Simulation summary

An O atom (bonded to 2 Ga and 1 Zn; 3.52 Å from the defect) at an O vacancy (charge +2; the missing O was bonded to 2 Ga and 1 Zn; nearest metals Ga at 2.0 Å, Ga at 2.3 Å, Zn at 2.5 Å, Ga at 3.1 Å and Ga at 3.4 Å) in non-crystalline Ga-Zn oxide of metal composition Ga:Zn = 2:1 was studied in HSE06 on r²SCAN geometries (remark: such values missed their lab check; a learned potential made the glass; includes a lasting rearrangement of the glass), where its C_Q(¹⁷O) equals 4.79 MHz. Within LAK on r²SCAN geometries, an O atom (bonded to 1 Ga and 2 Zn; 3.78 Å from the defect) at two interstitial H from a split H2 (charge 0; as one H on metal and a hydroxyl; the metals nearest to either H are Zn at 1.6 Å, Ga at 2.4 Å, Zn at 2.5 Å, Ga at 2.6 Å and Zn at 2.7 Å) in reduced-density amorphous InGaZnO₄ (ρ = 5.53 g cm⁻³) (remark: such values missed their lab check; a learned potential made the glass) is found to have a C_Q(¹⁷O) of -3.55 MHz. Within HSE06 on r²SCAN geometries, an O atom (bonded to 2 In and 2 Zn; 3.29 Å from the defect) at an O vacancy (charge 0; the missing O was bonded to 2 In, 1 Ga and 1 Zn; nearest metals Ga at 1.6 Å, In at 1.9 Å, Zn at 2.3 Å, In at 2.7 Å and Ga at 3.0 Å) in amorphous In-Ga-Zn-O (In:Ga:Zn = 1:1:2) (remark: such values missed their lab check; a learned potential made the glass; includes a lasting rearrangement of the glass) is found to have a C_Q(¹⁷O) of 1.67 MHz. Within r2SCAN meta-GGA, an O atom (bonded to 3 In and 1 Zn; 3.11 Å from the defect) at an O vacancy holding one H (charge +1; as H on metal; the missing O was bonded to 3 In and 1 Zn; nearest metals Zn at 1.8 Å, In at 2.2 Å, In at 2.3 Å, In at 2.8 Å and In at 2.9 Å) in amorphous In-Zn oxide (In:Zn = 1:1) (remark: such values missed their lab check; a learned potential made the glass) is found to have a C_Q(¹⁷O) of -3.02 MHz and an EFG tensor asymmetry of 0.31. An O atom (bonded to 4 In; 2.85 Å from the defect) at an O vacancy holding one H (charge -1; as H on metal; the missing O was bonded to 2 In, 1 Ga and 1 Zn; nearest metals Zn at 1.9 Å, In at 2.3 Å, In at 2.3 Å, Ga at 2.5 Å and In at 3.4 Å) in amorphous In-Ga-Zn-O (In:Ga:Zn = 1:2:1) was studied in r2SCAN meta-GGA (remark: such values missed their lab check; a learned potential made the glass; it may ionize in a larger cell; metals trap two of the electrons, and in HSE06 such forms are almost never as stable as charge +1), where its C_Q(¹⁷O) equals -1.32 MHz and its EFG tensor asymmetry equals 0.53. An O atom (bonded to 1 Ga and 2 Zn; 2.71 Å from the defect) at an O vacancy with one H 2.3 Å away (charge -1; as H on metal; the missing O was bonded to 2 Ga and 1 Zn; the metals nearest to the vacant site are Ga at 1.6 Å, Ga at 1.8 Å, Zn at 2.5 Å, Zn at 2.9 Å and Zn at 3.3 Å) in non-crystalline Ga-Zn oxide of metal composition Ga:Zn = 1:5 was studied in LAK on r²SCAN geometries (remark: such values missed their lab check; a learned potential made the glass; metals trap two of the electrons, and in HSE06 such forms are almost never as stable as charge +1), where its C_Q(¹⁷O) equals 5.09 MHz. An O atom (bonded to 1 In and 3 Zn; 3.13 Å from the defect) at interstitial H (charge -1; as H on metal; nearest metals Zn at 1.7 Å, Zn at 1.7 Å, Zn at 1.7 Å, Zn at 3.3 Å and Zn at 3.4 Å) in non-crystalline In-Zn oxide of metal composition In:Zn = 1:5 was studied in r2SCAN meta-GGA (remark: such values missed their lab check; a learned potential made the glass; usually not the lowest form at this charge), where its C_Q(¹⁷O) equals 1.70 MHz and its EFG tensor asymmetry equals 0.55. An O atom (bonded to 4 In at 2.10 to 2.42 Å) in non-crystalline In-Zn oxide of metal composition In:Zn = 5:1 (defect-free, quenched sample 6) was studied in HSE06 on r²SCAN geometries (remark: such values missed their lab check; a learned potential made the glass), where its C_Q(¹⁷O) equals 3.82 MHz. An O atom (bonded to 3 Ga; 3.38 Å from the defect) at an O vacancy (charge +2; the missing O was bonded to 2 Ga and 1 Zn; nearest metals Zn at 2.1 Å, Ga at 2.4 Å, Ga at 2.6 Å, Ga at 2.9 Å and Ga at 3.2 Å) in non-crystalline Ga-Zn oxide of metal composition Ga:Zn = 5:1 was studied in LAK on r²SCAN geometries (remark: such values missed their lab check; a learned potential made the glass), where its C_Q(¹⁷O) equals 4.81 MHz. Within r2SCAN meta-GGA, an O atom (bonded to 2 In and 2 Zn; 2.51 Å from the defect) at an O vacancy holding one H (charge +1; as H on metal; the missing O was bonded to 2 Ga and 1 Zn; nearest metals Ga at 1.7 Å, Ga at 1.7 Å, Zn at 2.6 Å, Ga at 3.5 Å and Zn at 3.5 Å) in amorphous In-Ga-Zn oxide (In:Ga:Zn = 2:3:1) (remark: such values missed their lab check; a learned potential made the glass; includes a lasting rearrangement of the glass) is found to have a C_Q(¹⁷O) of 2.38 MHz and an EFG tensor asymmetry of 0.82. Within HSE06 on r²SCAN geometries, an O atom (bonded to 3 Ga; 2.21 Å from the defect) at interstitial H (charge -1; as a hydroxyl; nearest metals Ga at 2.4 Å, Ga at 2.6 Å, Ga at 2.8 Å, Ga at 2.8 Å and Ga at 2.9 Å) in amorphous Ga₂O₃ (remark: such values missed their lab check; a learned potential made the glass; metals trap two of the electrons) is found to have a C_Q(¹⁷O) of 4.88 MHz. Within HSE06 on r²SCAN geometries, an O atom (bonded to 4 Zn; 3.19 Å from the defect) at an O vacancy (charge 0; the missing O was bonded to 1 Ga and 2 Zn; nearest metals Zn at 1.3 Å, Ga at 1.6 Å, Zn at 2.2 Å, Zn at 3.4 Å and Ga at 3.4 Å) in non-crystalline Ga-Zn oxide of metal composition Ga:Zn = 1:2 (remark: such values missed their lab check; a learned potential made the glass) is found to have a C_Q(¹⁷O) of 2.08 MHz.